Simulation summary

BiPdTe in P2₁3, cubic, (001) surface plane, 13.3 Å slab; r2SCAN+SOC (remark: doubtful: it includes the strain energy of another functional's geometry); surface energy: 0.42 J/m²
ilmenite-type GeO₃Zn in R3̄, rhombohedral, (101̄1) surface plane, 4.1 Å slab; HSEsol (remark: doubtful: it includes the strain energy of another functional's geometry); surface energy: 0.98 J/m²
SrZn2InGa in Imm2, (010) surface, 8.7 Å film; HSE (remark: doubtful: it includes the strain energy of another functional's geometry); surface energy: 0.84 J/m²
CNTaTi in R3m, rhombohedral, (112̄0) surface plane, 6.1 Å slab; BEEF-vdW (remark: doubtful: it includes the strain energy of another functional's geometry); surface energy: 3.02 J/m²
PbSe₂Sn in P4/nmm, tetragonal, (101) surface plane, 8.0 Å slab; r²SCAN (remark: doubtful: it includes the strain energy of another functional's geometry); surface energy: 0.23 J/m²
L12 CoPt₃, (111) surface plane, 8.8 Å slab; MEAM (force field); surface energy: 1.86 J/m²
Ba₅Bi₅Ga₂ in C2/m, monoclinic, (110) surface plane, 9.0 Å slab; HISS (remark: doubtful: it includes the strain energy of another functional's geometry); surface energy: 0.48 J/m²
Pd₃Se₂ in Cmcm, orthorhombic, (100) surface plane, 3.6 Å slab; r²SCAN; surface energy: 0.28 J/m²
C₅Hf₆O in C2/m, monoclinic, (010) surface plane, 4.9 Å slab; GGA-PBEsol; surface energy: 4.37 J/m²
CoY₃ in Pnma, orthorhombic, (100) surface plane, 6.9 Å slab; r²SCAN; surface energy: 1.10 J/m²
AsFSrZn in P4/nmm, tetragonal, (100) surface plane, 8.1 Å slab; HSE; surface energy: 0.70 J/m²
Cu₂GeS₃ in Imm2, orthorhombic, (100) surface plane, 5.6 Å slab; HSE (remark: doubtful: it includes the strain energy of another functional's geometry); surface energy: 0.40 J/m²
AgSc₆Zr₂ in P6̄2m, hexagonal, (101̄0) surface plane, 21.8 Å slab; PET-OMat-S (machine-learned potential); surface energy: 1.32 J/m²
F₅SnW in C2/c, monoclinic, (100) surface plane, 8.4 Å slab; GGA-PBEsol; surface energy: -0.09 J/m²
CuK₂Se₄V in Fddd, orthorhombic, (100) surface plane, 6.9 Å slab; PET-OMat-S (machine-learned potential); surface energy: 0.71 J/m²
SSc₄ in R3̄m, rhombohedral, (101̄1) surface plane, 8.8 Å slab; r2SCAN+rVV10 (remark: doubtful: the cells may differ in a second way, such as a distortion that only some of them made, so their differences needn't come from the stated change); surface energy: 1.11 J/m²
LiPbYb in P6̄m2, hexagonal, (112̄0) surface plane, 7.3 Å slab; SOGGA (remark: doubtful: it includes the strain energy of another functional's geometry); surface energy: 0.86 J/m²
BaPd₂Sb₂Zr in P3̄m1, trigonal, (112̄0) surface plane, 6.8 Å slab; HSE (remark: doubtful: it includes the strain energy of another functional's geometry); surface energy: 0.86 J/m²
MgPbSe₂ in C2/m, monoclinic, (100) surface plane, 16.2 Å slab; rVV10 (remark: doubtful: it includes the strain energy of another functional's geometry); surface energy: 0.71 J/m²
N₂ScY in I4₁/amd, tetragonal, (001) surface plane, 7.0 Å slab; HISS (remark: doubtful: it includes the strain energy of another functional's geometry); surface energy: 1.22 J/m²
Ce₂Si₇ in Cmmm, orthorhombic, (110) surface plane, 11.4 Å slab; GGA-PBEsol; surface energy: 1.25 J/m²
CaGa₂Ni in Cmcm, orthorhombic, (110) surface plane, 3.7 Å slab; SG4 (remark: doubtful: it includes the strain energy of another functional's geometry); surface energy: 1.26 J/m²
CaIn₂Pd in Cmcm, orthorhombic, (001) surface plane, 11.6 Å slab; LDA (VWN) (remark: doubtful: it includes the strain energy of another functional's geometry); surface energy: 1.24 J/m²
GaIn₃P₄ in I4̄2m, tetragonal, (100) surface plane, 5.8 Å slab; GGA-PBEsol; surface energy: 0.87 J/m²